Computed values

ZnIn2SnSb4 in I-42m, interstitial Li atom (Li(i)) by the study of a defect (r2SCAN, against HSE06's band edges) => E_form (mid-gap Fermi level, growth conditions favoring the defect) 0.20 eV, energy to form the interstitial from its elemental reservoir at a mid-gap Fermi level -0.77 eV
Mg2AsN3 in Cmc21 by a search for surface states (r2SCAN) (remark: may differ on a face or cut of like energy) => calculated extent of unoccupied surface states into the band gap 0.37 eV, calculated band gap narrowing due to occupied surface states 0.05 eV, calculated part of the energy gap E_g taken up by surface states 0.42 eV
(312) Hf3Zr2Ge3 surface in Cmcm by DFT-r2SCAN => vacuum work function 3.77 eV
Li2Mg3Si2 in R3m by r2SCAN+rVV10 => enthalpy of formation -0.24 eV atom⁻¹
Li2V2Si2O9 in Pbcn by r2SCAN+U => first-stage gravimetric O2 release capacity 1.7 %
K2ZnGeO4 in Pca21 by DFT-HSE06 => calculated smallest direct gap 4.86 eV, calculated E_g (with SOC) 4.82 eV
In5Sn2Bi5 in C2/m by r2SCAN+rVV10 => crystal density 8.91 g/cm³, energy above the convex hull of competing phases 120 meV/atom, E_coh per atom 2.65 eV atom⁻¹, DOS(E_F) 0.52 per eV per atom
SbP3O9 in Cc by DFT-r2SCAN => depth of the hole polaron level 2.95 eV, E_ST (hole) 1.337 eV